Calculations on a surface Hf atom (bonded to 5 O and N, and to O of the adsorbate; 1.2 Å below the adsorbate-free surface's top heavy atom) beside the adsorbed product of the step N-H* + MoO2Cl2 → N-MoO2Cl* + HCl on aminated m-HfO2(001) with 3.8 bridging NH2/nm² and 3.8 bridging OH/nm² (coverage 0.95 per nm²) with HSE06 ΔSCF on r2SCAN+rVV10 geometries (remark: its lab check passed, but had no case like this; the surface is metastable, as it has a lower form; the product may have lower forms; less sure for a transition metal in a compound) yield a binding energy offset of the hafnium 4f7/2 photoemission peak from the substrate's own peak of -0.06 eV.